{"compound": "α-Al2O3", "space_group": "R-3c", "system": "sodium atom occupying an aluminum lattice site, charge +1, spin 3/2, about C3 symmetry, nucleus: Al with 6 O at 1.85 to 1.97 Å, 2.92 Å from the atom with the most spin, mean of 3 alike", "method": "HSE", "remark": "the ground state is unsure", "quadrupole coupling eQVzz/h of ²⁷Al [MHz]": 1.20, "field-gradient asymmetry η": 0.26, "net spin on the atom (in its Voronoi cell) [electrons]": -0.003, "net s spin on the atom (in its PAW sphere) [electrons]": -0.001, "net p spin on the atom (in its PAW sphere) [electrons]": -0.002}
{"compound": "pristine AlN(10-10)", "system": "Cl atom (bonded to Al of the surface) of reacted Si2Cl6 (split into Cl4Si2 (on Al and N) and 2 × Cl (on Al)), coverage 1.08 per nm²", "method": "r²SCAN ΔSCF on r²SCAN+rVV10 geometries", "remark": "not checked against measurements; other products may be lower", "core-level Cl 2p3/2 binding-energy shift (relative to Cl bonded to Si in gaseous Si2Cl6) [eV]": -3.60, "initial-state part of the Cl 2p3/2 shift (relative to Cl bonded to Si in gaseous Si2Cl6) [eV]": -2.45, "final-state (screening) part of the Cl 2p3/2 shift (relative to Cl bonded to Si in gaseous Si2Cl6) [eV]": -1.15}
{"compound": "wurtzite GaN", "space_group": "P63mc", "system": "F on N's site next to P on N's site, charge +1, spin 1/2, about C1 symmetry, nucleus: Ga with 4 N at 1.94 to 1.95 Å, 3.14 Å from the atom with the most spin", "method": "PBEsol on HSE06 geometries", "remark": "this charge is never the stable one", "quadrupole coupling eQVzz/h of ⁶⁹Ga [MHz]": 4.92, "net spin on the atom (in its Voronoi cell) [electrons]": 0.009}
{"compound": "3C-SiC", "system": "zinc atom occupying a silicon lattice site, net spin 3 μB at charge +1 and 2 μB at charge 0", "method": "HSE", "transition level above valence band (+1/0) [eV]": 0.35, "transition level below conduction band (+1/0) [eV]": 1.88}
{"compound": "(-111) face of β-ZrF4", "system": "ligand transfer F* + AlCl(CH3)2 → Cl* + AlF(CH3)2, which hands Cl to a top Zr atom (originally bonded to 6 F), 1.80 nm² cell", "method": "r²SCAN+rVV10", "remark": "not checked against measurements", "adsorption energy before reaction (negative if bound) [eV]": -1.33, "reaction energy (from the separated reactants to the separated products) [eV]": 0.05, "reaction energy (from the separated reactants to the adsorbed products, before desorption) [eV]": -1.48, "desorption energy of the gaseous product [eV]": 1.54}
{"compound": "the reaction Al(N(CH3)2)2(hfac)* → Al(N(CH3)2)2* + hfac* on Al/Cu-terminated η2-CuAl(001) (axes b < c < a)", "system": "hfac: hexafluoroacetylacetonate", "method": "r²SCAN+rVV10//rev-vdW-DF2", "remark": "the same calculation in rev-vdW-DF2 missed its lab check; the barrier may be too low, as DFT didn't follow the whole path", "activation barrier from the adsorbed reactant [eV]": 0.99, "energy of the transition state relative to the gas-phase reactant [eV]": -3.15}
{"compound": "Ru(0001) with 0.25 ML of O in hcp hollows, (2×2)", "system": "band of the rock of CH3 bonded to Si (the highest in wavenumber of 3 such; 3 modes per cell) at the reacting site after the step SiMe3(NMe2) → SiMe3* + NMe2*, 1.0 nm² cell", "method": "r²SCAN+rVV10", "remark": "the product may have lower forms", "share of the named motion in the band [%]": 69}
{"compound": "the aqueous cleavage of the Si-O bond of Si(OH)3-OB(OH)2 (a cluster model of borosilicate glass) by H2F3⁻", "system": "3 further explicit waters, etchant at 1 mol/L, associative path", "method": "ωB97M-V/SMD//B3LYP-D4", "remark": "this method missed its lab check; the change with temperature is unreliable", "Gibbs energy barrier at 80 °C (largest rise from the reactants or any minimum reached first) [kJ/mol]": 45.5, "log10 of the Eyring rate per bond in s⁻¹ (80 °C, 1 mol/L of etchant)": 6.1}
{"compound": "bare monoclinic HfO2(-111)", "system": "ordered monolayer of the phosphonic acid C6H2F5O3P (R-PO(OH)2 → RPO3H* + H*, R = pentafluorophenyl, H* on a surface anion), 3.44 molecules per nm², 3 per cell", "method": "rev-vdW-DF2", "remark": "this kind of calculation missed its lab check; such changes were mostly too negative", "change in work function on coating (the step in the vacuum level, with no band bending) [eV]": -0.02}
{"compound": "β-Si3N4 (0001) facet capped with 6.0 F and 6.0 NH per nm² and further modified by swapping out single N atoms for 3 F each at a density of 2.0 swaps per nm²", "system": "reaction N(surface) + 3 HF(g) → 3 F(surface) + NH3(g), 1.50 nm² cell", "method": "rev-vdW-DF2//r²SCAN+rVV10", "remark": "not checked against measurements; a rebuilt layer, which a real surface needn't reach", "mean reaction energy (from 1.3 per nm² up to this coverage) [eV]": -2.30}
{"compound": "zincblende SiGe", "system": "phosphorus atom occupying a germanium lattice site adjacent to a phosphorus atom occupying a silicon lattice site, an ordered alloy, charge +1, spin 1/2, about C3v symmetry, nucleus: Ge with 1 P at 2.38 Å and 3 Si at 2.39 to 2.41 Å, 2.38 Å from the atom with the most spin, mean of 3 alike", "method": "HSE", "remark": "the isotropic part lacks core polarization", "isotropic ⁷³Ge hyperfine coupling a [MHz]": 1.25, "axial ⁷³Ge hyperfine coupling b (A∥ = a + 2b) [MHz]": -0.78}
{"compound": "amorphous GeSe", "system": "reaction Ge-Se + HF → Ge-F + H-Se of one molecule with one Ge-Se bond, at the bond with the lowest transition state found", "method": "PBE0-D3(BJ) on r²SCAN+rVV10 geometries", "remark": "barely checked against measurements; a learned potential made the glass; probably about 0.2 eV too low, to judge by coupled cluster on molecules; the attacked bond doesn't fully break", "activation barrier (from the molecule's lowest state beside the bond) [eV]": 0.69}
{"compound": "H interstitial near the amorphous Al2O3/amorphous Si3N4 interface", "system": "1.1 Å into the amorphous Si3N4 from interface 2, bonded to 1 O at charge +1, bonded to 1 Al + 1 Si at charge -1", "method": "TASK", "remark": "one site in one model; its depth differs with its charge; the same calculation in HSE06 missed its lab check", "transition level above valence band of amorphous Si3N4 (+1/-1) [eV]": 1.10}
{"compound": "TiC", "space_group": "Fm-3m", "system": "In migration by the vacancy mechanism, on C's site, paired with a vacancy of C", "method": "r²SCAN", "Bader charge of In (at the transition state) [e]": 0.01, "magnetic moment of In (at the transition state) [μB]": 0, "relaxation volume (at the transition state) [Å³]": 23.0, "shortest In-C distance (at the transition state) [Å]": 2.25, "shortest In-Ti distance (at the transition state) [Å]": 2.45}
{"compound": "amorphous Ga-Zn-O with Ga:Zn = 5:1", "system": "O atom (bonded to 3 Ga; 2.92 Å from the defect) at interstitial H (charge -1; as a hydroxyl; nearest metals Ga at 2.5 Å, Ga at 2.5 Å, Ga at 2.5 Å, Zn at 2.6 Å and Ga at 3.2 Å)", "method": "r²SCAN", "remark": "such values missed their lab check; a learned potential made the glass; metals trap two of the electrons", "quadrupole coupling C_Q of ¹⁷O [MHz]": 5.07, "field-gradient asymmetry η": 0.85}
{"compound": "amorphous Ga-Zn-O with Ga:Zn = 1:1", "system": "Ga atom (bonded to 4 O; to 5 O without the defect; 2.23 Å from the defect) at an O vacancy (charge +2; the missing O was bonded to 1 Ga and 3 Zn; nearest metals Ga at 2.2 Å, Zn at 2.7 Å, Zn at 2.8 Å, Zn at 2.8 Å and Zn at 3.1 Å)", "method": "HSE06 on r²SCAN geometries", "remark": "such values missed their lab check; a learned potential made the glass; includes a lasting rearrangement of the glass", "quadrupole coupling C_Q of ⁷¹Ga [MHz]": 20.2}
{"compound": "zinc-blende AlAs", "space_group": "F-43m", "system": "Cu on Al's site, in its lowest form at each charge", "method": "r²SCAN", "remark": "not checked against measurements", "lowest principal value of the elastic dipole (positive if it expands the crystal) (charge -1, Fermi level at the valence band top) [eV]": -4.7, "middle principal value of the elastic dipole (positive if it expands the crystal) (charge -1, Fermi level at the valence band top) [eV]": -0.2, "highest principal value of the elastic dipole (positive if it expands the crystal) (charge -1, Fermi level at the valence band top) [eV]": -0.2}
{"compound": "a shorted capacitor of wurtzite Al0.67Sc0.33N (0001) between Ti-ended TiN(111) electrodes", "system": "8 cation planes thick, ordered alloy with zigzag chains of the rarer cation, rock-salt TiN strained to fit the film, abrupt single-domain model, with Ru in place of the metal of the electrode's first plane at its top interface", "method": "PBEsol on r²SCAN+rVV10 geometries", "remark": "not checked against measurements; the electrode is strained by up to 5.6%; an electrode reconstructed; such voltages were far off in lab checks, mostly with the wrong sign", "built-in voltage (top electron barrier minus bottom, at zero displacement field) [V]": 0.50}
{"compound": "amorphous In-Ga-O with In:Ga = 1:2", "system": "In atom (bonded to 6 O; 3.19 Å from the defect) at an O vacancy holding one H (charge +1; as H on metal; the missing O was bonded to 1 In and 2 Ga; nearest metals Ga at 1.9 Å, In at 2.3 Å, Ga at 2.5 Å, Ga at 2.8 Å and Ga at 3.5 Å)", "method": "HSE06 on r²SCAN geometries", "remark": "such values missed their lab check, which had only other elements; a learned potential made the glass", "quadrupole coupling C_Q of ¹¹⁵In [MHz]": -239}
{"compound": "amorphous SiO2 between TiN(001) electrodes with 1.7 more O per nm²", "system": "Ti atom (bonded to 4 N at 2.08 to 2.12 Å; 2.1 Å from the defect's centre; 2.1 Å into the electrode from the electrode's other outer plane) at an N vacancy (4.2 Å into the electrode from the electrode's outer plane) in a stack", "method": "r²SCAN", "remark": "one small model of the interface", "Bader charge of Ti (ground state) [e]": 1.31}
{"compound": "Re", "space_group": "P6_3/mmc", "system": "decohesion between adjacent (0001) planes, cut between atomic planes 2.23 Å apart", "method": "r²SCAN", "remark": "in r2SCAN the structure is unstable, or nearly so, even before it's strained", "traction (at a rigid opening of 1.05 Å) [GPa]": 31.9, "traction (at a rigid opening of 1.4 Å) [GPa]": 21.3, "traction (at a rigid opening of 1.9 Å) [GPa]": 11.1, "traction (at a rigid opening of 2.6 Å) [GPa]": 3.95, "traction (at a rigid opening of 3.6 Å) [GPa]": 0.84}
{"compound": "Al8SbAs7", "space_group": "F-43m", "system": "bismuth atom occupying an arsenic lattice site, an ordered alloy, on the 4b site with 4 Al neighbours at a mean 2.48 Å", "method": "DD-RSH-CAM", "only stable charge [e]": 0.00}
{"compound": "gaseous Hf(OMe)4(thf)", "system": "name: tetramethoxo(tetrahydrofuran)hafnium", "method": "B2GP-PLYP-D3(BJ)//ωB97X-D3(BJ)", "remark": "not checked against measurements", "vertical ionization energy [eV]": 9.08, "adiabatic ionization energy [eV]": 8.01}
{"compound": "dangling bond of O3≡Si• type near the Si(110)/SiO2 interface", "system": "4.3 Å into the amorphous SiO2 from interface 2, total charge 0, reaction: Si• + H2O → Si-OH + H", "method": "r²SCAN+rVV10", "remark": "one path at one site in one model; an end point may not be fully relaxed; the path dips below its end; not checked against measurements", "energy of the final state relative to the neutral dangling bond alone and H2O in the gas [eV]": -0.78}
{"compound": "thermal ALD of W on W(110) from WF6, then B2H6", "system": "doses: 10 Pa for 2 s then 100 Pa for 10 s, with 5 s purges", "method": "a mean-field microkinetic model on RPBE//rev-vdW-DF2 (worse than guessing on published processes)", "remark": "this model missed its lab check; self-limited growth, with solid WB favoured", "net W growth per cycle (200 °C) [atoms/nm²]": 5.1}
{"compound": "single Ta adatom on the Nb(100) surface", "method": "transition-state theory on RPBE with r²SCAN+rVV10's prefactor", "remark": "the same calculation in r2SCAN+rVV10 missed its lab check on barriers", "rate per path of hopping in the easiest direction (25 °C) [s⁻¹]": 0.00072, "rate per path of hopping in the easiest direction (100 °C) [s⁻¹]": 1.0, "rate per path of hopping in the easiest direction (250 °C) [s⁻¹]": 3800, "rate per path of hopping in the easiest direction (400 °C) [s⁻¹]": 370000}
{"compound": "rutile SnO2", "space_group": "P42/mnm", "system": "S on O's site, neutral, 1e20 defects/cm³, averaged over directions", "method": "r²SCAN + T-matrix and Boltzmann transport", "remark": "this method missed its lab check", "lattice thermal conductivity at 300 K (with only the defect's mass change) [W/(m K)]": 46.1, "lattice thermal conductivity at 300 K (with only the defect's force-constant change) [W/(m K)]": 36.2}
{"compound": "CN adsorbed on Si-terminated IrSi(011) (axes b < a < c) precovered with 15.3 Si per nm²", "system": "1.57 nm² cell", "method": "rev-vdW-DF2", "remark": "this method missed its lab check on clean surfaces; the layer is metastable", "formation energy (against CH4(g), NH3(g) and H2(g)) [eV]": 2.19, "change in adsorption energy from the clean surface (positive if weaker) [eV]": -0.17}
{"compound": "O interstitial near the amorphous ZrO2/amorphous SiO2 interface", "system": "0.6 Å into the amorphous ZrO2 from interface 1, bonded to 2 O at charge +2, bonded to 2 Si + 1 Zr at charge -2", "method": "r²SCAN", "remark": "one site in one model; includes a wider rearrangement of the stack; the defect moves or rebonds away from this site; not converged with the cell's size; an unsure charge correction; its depth differs with its charge; the same calculation in HSE06 missed its lab check", "effective correlation energy U (charge -1) [eV]": -1.20}
{"compound": "bare TiN(100)", "system": "Br atom (bonded to Ti of the surface; one of 2 alike) of reacted Br2 (split into 2 × Br (on Ti)), coverage 0.86 per nm²", "method": "r²SCAN ΔSCF on r²SCAN+rVV10 geometries", "remark": "its lab check passed, but had no case like this; other products may be lower", "core-level Br 3d5/2 binding energy (from the Fermi level, calibrated to one measured line) [eV]": 68.37}
{"compound": "cyclo[CH(SiH3)CHCHCHCH] on the Ni/Si-terminated NiSi (010) facet (axis convention b < a < c)", "method": "RPBE//rev-vdW-DF2", "remark": "the same calculation in rev-vdW-DF2 missed its lab check on binding energies", "harmonic free energy of adsorption at 10 Pa (200 °C) [eV]": 0.51, "harmonic free energy of adsorption at 10 Pa (300 °C) [eV]": 0.83, "harmonic free energy of adsorption at 10 Pa (400 °C) [eV]": 1.16}
{"compound": "gaseous Rh(SiHCl2)Cl2", "method": "PW6B95-D3(BJ)//ωB97X-D3(BJ)", "remark": "a ground state's spin is unsure", "energy of the triplet relative to the singlet [kJ/mol]": -2.2}